First-principles data

We ran rev-vdW-DF2 + harmonic transition-state theory on inward hopping of Cl at the Si termination of tetragonal MoSi2(112) (1.2 Cl/nm², most stable surface site → most stable subsurface site within the top 2.15 Å) (remark: not checked against measurements; a lower route may have been missed; rough, as the saddle is mainly a motion of other atoms; the saddle leads to a state with a displaced host atom) and found that its base-10 logarithm of the rate constant in s⁻¹ at 200 °C is -75.7, its base-10 logarithm of the rate constant in s⁻¹ at 300 °C is -60.5 and its base-10 logarithm of the rate constant in s⁻¹ at 400 °C is -49.8.
When outward P diffusion at Ti5Si3(0001) (Si/Ti termination) (2.1 P nm⁻², initial state: lowest-energy site 2.15–4.3 Å deep, final state: lowest-energy site ≤ 2.15 Å deep) is calculated with BEEF-vdW + harmonic transition-state theory on rescaled rev-vdW-DF2 geometries and vibrations (remark: not checked against measurements), the base-10 logarithm of the rate constant in s⁻¹ at 200 °C is -23.4, the base-10 logarithm of the rate constant in s⁻¹ at 300 °C is -17.1 and the base-10 logarithm of the rate constant in s⁻¹ at 400 °C is -12.6.
We ran r2SCAN+rVV10 + harmonic transition-state theory on rescaled rev-vdW-DF2 geometries and vibrations on outward hopping of atomic N at the Ru(10-10) facet (N overlayer of areal density 10.1 nm⁻² (7 atoms per cell), most weakly held atom rising from its optimal site 2.15 to 4.3 Å beneath the surface to its optimal site no more than 2.15 Å beneath it, remainder left adsorbed) (remark: not checked against measurements; the saddle leads to a state with another adatom moved) and found that its base-10 logarithm of the rate constant in s⁻¹ at 200 °C is 0.8, its base-10 logarithm of the rate constant in s⁻¹ at 300 °C is 2.9 and its base-10 logarithm of the rate constant in s⁻¹ at 400 °C is 4.4.